formula & symmetry & system & theory & remark & result \\
\hline
MgBi & - & film, in (11-20) orientation,, thickness ≈ 9 Å, Pb substituted for the outermost Mg & DFT (PBEsol) & - & mean nearest-neighbour distance 3.138 Å; geometric thickness (center to center of the outermost atoms) 8.207 Å; d$_{NN}$ between a substituted site and the rest of the film 3.218 Å \\
Ta$_2$NbCN$_2$ & Amm2 & (010) surface plane, film thickness 18.5 Å & DFT (PBE) & - & mean nearest-neighbour distance 2.081 Å; z$_{max}$ − z$_{min}$ of the slab's atomic positions 17.52 Å; shortest interatomic distance 1.979 Å \\
lithium osmate & R-3c & (11-20) surface plane, film thickness 5.1 Å & DFT (PBEsol) & - & mean nearest-neighbour distance 1.867 Å; z$_{max}$ − z$_{min}$ of the slab's atomic positions 4.800 Å; shortest interatomic distance 1.758 Å \\
CdZnO$_2$ & P3m1 & (11-20) surface plane, film thickness 6.8 Å & DFT (PBEsol) & - & mean nearest-neighbour distance 1.968 Å; z$_{max}$ − z$_{min}$ of the slab's atomic positions 5.445 Å; shortest interatomic distance 1.867 Å \\
CaBi$_2$ & Cmcm & (001) surface plane, film thickness 4.5 Å & DFT (PBEsol) & - & mean nearest-neighbour distance 3.064 Å; z$_{max}$ − z$_{min}$ of the slab's atomic positions 2.550 Å; shortest interatomic distance 2.959 Å \\
hcp Co & P63/mmc & (0001) surface, 6.0 Å film & DFT (PBE) & - & mean nearest-neighbour distance 2.449 Å; z$_{max}$ − z$_{min}$ of the slab's atomic positions 3.965 Å; shortest interatomic distance 2.449 Å \\
nickel disilicide & - & film, in (111) orientation,, thickness ≈ 9 Å, Cu substituted for the outermost Si & DFT (PBEsol) & - & mean nearest-neighbour distance 2.246 Å; geometric thickness (center to center of the outermost atoms) 7.328 Å; d$_{NN}$ between a substituted site and the rest of the film 2.336 Å \\
TaTiC$_2$ & P4/mmm & (110) surface plane, film thickness 11.0 Å & DFT (PBE) & - & mean nearest-neighbour distance 2.132 Å; z$_{max}$ − z$_{min}$ of the slab's atomic positions 8.889 Å; shortest interatomic distance 2.060 Å \\
HfZr$_2$CN$_2$ & Immm & (001) surface plane, film thickness 14.7 Å & DFT (PBE) & - & mean nearest-neighbour distance 2.243 Å; z$_{max}$ − z$_{min}$ of the slab's atomic positions 12.86 Å; shortest interatomic distance 2.160 Å \\
CsInSe$_3$ & P2$_1$/c & (100) surface plane, film thickness 8.0 Å & DFT (PBEsol) & - & mean nearest-neighbour distance 2.716 Å; z$_{max}$ − z$_{min}$ of the slab's atomic positions 6.577 Å; shortest interatomic distance 2.414 Å \\
Nb2RuPt & P4/mmm & (110) surface, 4.0 Å film & DFT (r2SCAN) & - & mean nearest-neighbour distance 2.618 Å; z$_{max}$ − z$_{min}$ of the slab's atomic positions 1.993 Å; shortest interatomic distance 2.593 Å \\
Mn$_3$Ir & P6$_3$/mmc & (10-10) surface plane, film thickness 4.5 Å & DFT (PBE) & doubtful & mean nearest-neighbour distance 2.386 Å; z$_{max}$ − z$_{min}$ of the slab's atomic positions 2.826 Å; shortest interatomic distance 2.335 Å \\
Mg$_2$CdZn$_2$S$_5$ & R3m & (11-20) surface plane, film thickness 5.9 Å & DFT (PBEsol) & - & mean nearest-neighbour distance 2.327 Å; z$_{max}$ − z$_{min}$ of the slab's atomic positions 4.374 Å; shortest interatomic distance 2.242 Å \\
MoMn & Cmmm & (100) surface plane, film thickness 7.8 Å & DFT (PBE) & - & mean nearest-neighbour distance 2.538 Å; z$_{max}$ − z$_{min}$ of the slab's atomic positions 6.381 Å; shortest interatomic distance 2.456 Å \\
gold & - & film, in (001) orientation,, thickness ≈ 10 Å, Cu substituted for the outermost Au & DFT (PBE) & - & mean nearest-neighbour distance 2.704 Å; geometric thickness (center to center of the outermost atoms) 7.546 Å; d$_{NN}$ between a substituted site and the rest of the film 2.646 Å \\
2H-tin(IV) sulfide & P-3m1 & two-dimensional crystal, 4-layer stack & PBE+D3(BJ) & - & mean nearest-neighbour distance 2.583 Å; geometric thickness (center to center of the outermost atoms) 20.43 Å; average layer spacing d$_{avg}$ 5.823 Å \\
Ta$_2$GaC MAX phase & - & (10-10) surface plane, film thickness 8.0 Å & DFT (PBEsol) & - & mean nearest-neighbour distance 2.279 Å; z$_{max}$ − z$_{min}$ of the slab's atomic positions 6.964 Å; shortest interatomic distance 2.120 Å \\
orthorhombic germanium monoselenide & - & two-dimensional crystal, 2-layer stack & rev-vdW-DF2 & - & mean nearest-neighbour distance 2.559 Å; geometric thickness (center to center of the outermost atoms) 8.146 Å; average layer spacing d$_{avg}$ 5.547 Å \\
layered LiMoO$_2$ & R-3m & (11-20) surface plane, film thickness 6.9 Å & DFT (PBEsol) & - & mean nearest-neighbour distance 2.011 Å; z$_{max}$ − z$_{min}$ of the slab's atomic positions 5.644 Å; shortest interatomic distance 1.963 Å \\
zinc-blende iron mononitride & F-43m & (110) surface plane, film thickness 8.9 Å & DFT (PBEsol) & doubtful & mean nearest-neighbour distance 1.773 Å; z$_{max}$ − z$_{min}$ of the slab's atomic positions 7.510 Å; shortest interatomic distance 1.731 Å \\
In$_3$P$_2$As & P3m1 & (11-20) surface plane, film thickness 6.4 Å & DFT (r2SCAN) & - & mean nearest-neighbour distance 2.552 Å; z$_{max}$ − z$_{min}$ of the slab's atomic positions 4.850 Å; shortest interatomic distance 2.516 Å \\
CePt2Si2 & P4/nmm & (100) surface, 4.2 Å film & DFT (PBEsol) & - & mean nearest-neighbour distance 2.499 Å; z$_{max}$ − z$_{min}$ of the slab's atomic positions 2.424 Å; shortest interatomic distance 2.373 Å \\
rutile germanium oxide & - & (100) surface plane, film thickness 9.0 Å & DFT (PBE) & - & mean nearest-neighbour distance 1.872 Å; z$_{max}$ − z$_{min}$ of the slab's atomic positions 8.695 Å; shortest interatomic distance 1.838 Å \\
TiNbRu2 & P4/mmm & (110) surface, 4.4 Å film & DFT (PBE) & - & mean nearest-neighbour distance 2.570 Å; z$_{max}$ − z$_{min}$ of the slab's atomic positions 2.233 Å; shortest interatomic distance 2.562 Å \\